* Ge2P2Te, sheet: DFT (PBEsol) lattice constant a 3.600 Å, mean distance to the nearest neighbour 2.422 Å, height between the outermost atoms 7.668 Å, shortest distance from Te to its first shell of neighbours 2.772 Å, longest distance from Te to its first shell of neighbours 2.772 Å
* CoTiNi2Ge4 (Pm): DFT (PBEsol) lattice constant a 5.463 Å, lattice constant b 3.584 Å, lattice constant c 5.735 Å, density 7.614 g/cm³, mean distance to the nearest neighbour 2.378 Å, β of the conventional cell 90.83 °
* GaAl2N3 (#164), +1.2% biaxial strain in the (0001) plane: DFT (PBE) lattice constant a 2.964 Å, lattice constant c 14.33 Å, density 5.050 g/cm³, mean distance to the nearest neighbour 2.079 Å, shortest distance from N to its first shell of neighbours 2.061 Å, longest distance from N to its first shell of neighbours 2.125 Å
* GaAl5P6 (#8), -1.6% uniaxial strain along [010]: DFT (PBEsol) lattice constant a 20.18 Å, lattice constant b 3.806 Å, lattice constant c 6.727 Å, density 2.668 g/cm³, mean distance to the nearest neighbour 2.356 Å, shortest distance from Al to its first shell of neighbours 2.356 Å
* W2MoSi6 (C2/m), -1% biaxial strain in the (001) plane: DFT (PBEsol) lattice constant a 11.85 Å, lattice constant b 4.484 Å, lattice constant c 4.537 Å, density 8.860 g/cm³, mean distance to the nearest neighbour 2.582 Å, shortest distance from W to its first shell of neighbours 2.584 Å
* Cu2ZnSnS4 (I-4), +1.5% uniaxial strain along [001]: DFT (PBEsol) lattice constant a 5.351 Å, lattice constant c 10.93 Å, density 4.663 g/cm³, mean distance to the nearest neighbour 2.309 Å, shortest distance from S to its first shell of neighbours 2.282 Å, longest distance from S to its first shell of neighbours 2.444 Å [measured: unstrained Cu2ZnSnS4 (kesterite, I-4): a = 5.424, c = 10.861 Å, density = 4.564 g/cm³ (300 K, X-ray)]
* CoPd2NiGe4 (#6): DFT (PBEsol) lattice constant a 5.560 Å, lattice constant b 3.423 Å, lattice constant c 6.057 Å, density 8.944 g/cm³, mean distance to the nearest neighbour 2.394 Å, β of the conventional cell 90.12 °
* SnWS2Se2 (#10), at 1 GPa: rev-vdW-DF2 lattice constant a 5.603 Å, lattice constant b 3.467 Å, lattice constant c 6.770 Å, density 6.637 g/cm³, mean distance to the nearest neighbour 2.504 Å, shortest distance from S to its first shell of neighbours 2.442 Å